Task: estimate the PBEsol result for NaAgCl2 (P4/mmm) (under biaxial strain of +1.6% in the (110) plane).
Answer: theoretical minimum direct band gap 3.233 eV

Q: What does MACE-MPA-0 (machine-learned potential) give for La2YTi3O9 (P-3m1)?
A: The V/N is 12.2 A^3/atom.

When Si0.5Ge0.5 (alloy, amorphous) is measured, the optical gap is 1.45 eV (film, hydrogenated a-Si,Ge:H, about 50 at.% Ge, glow discharge, Tauc plot).
Task: estimate the HSE06@PBE result for SiGe (P3m1) (uniaxial strain ∥ [1-100]: +1%, transverse dimensions constant).
Answer: theoretical band gap 0.84 eV

Task: estimate the LDA result for rock-salt ScP (Fm-3m).
Answer: N(E) within ~0.2 eV of EF 0.133 states/eV per atom

Q: What does PBE give for AlIn2N3 (P-3m1)?
A: The single-crystal elastic constant C33 is 395.6 GPa, the single-crystal elastic constant C44 is 100.8 GPa, the Poisson's ratio (Hill) is 0.260, the polycrystalline P-wave velocity is 6.712 km/s, the polycrystalline transverse sound velocity is 3.820 km/s and the Debye temperature from elastic wave velocities is 560.3 K.

Task: estimate the PBE result for BiNb2SbS4 (P-3m1) (under biaxial strain of -0.5% in the (0001) plane).
Answer: lattice strain perpendicular to the (0001) planes 0.162 %

Task: estimate the PET-MAD-S 1.6+D3(BJ) (machine-learned potential) result for AlB3P4 (Imm2) (remark: doubtful: it relaxed to a cell whose proportions differ from the given one's by over 8%).
Answer: lowest zone-center optical phonon frequency (negative if imaginary) -176.9 cm-1

Task: estimate the LDA result for ZrTi3O8 (Cmmm) (+4.5% shear strain between [100] and [010]).
Answer: average nearest-neighbour interatomic distance 1.946 Å, minimum first-shell distance around O 1.918 Å and longest O–neighbour distance in the first coordination sphere 2.061 Å

Measurements on RbI (NaCl structure, Fm-3m) find a static permittivity of 5 (350 K).
Task: estimate the PBE result for CsCl-type RbI (Pm-3m).
Answer: εs 9.6

Task: estimate the PBEsol result for MgInAlO4 (R3m).
Answer: theoretical minimum direct band gap 2.588 eV

Q: What does r²SCAN give for In6PNAs2Sb2 (Cm) (strained +1.2% in shear between [100] and [010])?
A: The average nearest-neighbour interatomic distance is 2.502 Å, the minimum first-shell distance around N is 2.197 Å and the longest N–neighbour distance in the first coordination sphere is 2.386 Å.

Task: estimate the PBEsol result for MgScAlO4 (R3m) ((0001) plane strained biaxially by +1.5%, remaining dimensions unchanged).
Answer: strain energy 5.866 meV per atom and mean in-plane stress (negative in compression) 5.581 GPa

Q: What does PBE+U give for RbV3P5O19 (P1)?
A: The V/N is 14.5 A^3/atom.

Q: What does rigid-ion Morse (force field) give for Ca3Zn2O5 (R-3m)?
A: The V/N is 11.7 A^3/atom.

Task: estimate the PBE result for ScGa2AlSe6 (R3).
Answer: effective mass of electrons 0.13 m_e

Experiment gives NbN (phase not stated) a formation enthalpy of -236.4 kJ/mol, or -1.225 eV/atom (298.15 K).
Task: estimate the PET-MAD-S 1.6 (machine-learned potential) result for δ′-NbN (P63/mmc) (started as P63/mmc).
Answer: formation energy from the elements -1.34 eV atom⁻¹